Computed values

Zr4VGe3 [I4/mcm] by r2SCAN+SOC (remark: doubtful: it includes the strain energy of another functional's geometry) => ΔHf -0.77 eV/atom
orthorhombic Co₆Ag₂FeNi [No. 38] by GAM (remark: doubtful: it includes the strain energy of another functional's geometry) => ΔHf 0.23 eV/atom
tetragonal K₂InGaTe₄ [No. 82], I-4 order with 33% unlike pairs by PET-MAD-S 1.6 (machine-learned potential) => ΔHf -0.85 eV/atom
trigonal Ga₃Al₃N₄Sb₂ [No. 156] by DFT (LDA) (remark: doubtful: it includes the strain energy of another functional's geometry) => ΔHf -0.71 eV/atom
NbTiSn2Se8 [C2/m] by DFT-PBEsol => ΔHf -0.61 eV/atom
rhombohedral PSe₂ [No. 166] by vdW-DF-cx (remark: doubtful: it includes the strain energy of another functional's geometry) => ΔHf 0.00 eV/atom
rhombohedral GeTiSe₃ [No. 148] by DFT (LDA) (remark: doubtful: it includes the strain energy of another functional's geometry) => ΔHf -0.69 eV/atom
monoclinic C₁₂H₈AgN₅Se₃ [No. 5] by vdW-DF (remark: doubtful: it includes the strain energy of another functional's geometry) => ΔHf 0.18 eV/atom
monoclinic NiGe₂P₃ [No. 8] by PET-OMat-S (machine-learned potential) => ΔHf -0.14 eV/atom
monoclinic RuMo₃ [No. 11] by PET-OMat-S (machine-learned potential) => ΔHf 0.22 eV/atom
tetragonal Cs₂Sc₂Bi₂S [No. 139] by DFT (r2SCAN) (remark: doubtful: it includes the strain energy of another functional's geometry) => ΔHf -1.16 eV/atom
tetragonal RaFe₂Bi₂ [No. 139] by hybrid DFT (HSE06) (remark: doubtful: it includes the strain energy of another functional's geometry) => ΔHf -0.07 eV/atom